First-principles data

| Compound | Symmetry | Theory | Remark | Mixing energy relative to MgCN₂ and BaCN₂ in the R-3m structure [meV per atom] |
|---|---|---|---|---|
| BaMgC₂N₄ | #10 | PBEsol | doubtful: the cell and its end members may not have kept one structure | 93.11 |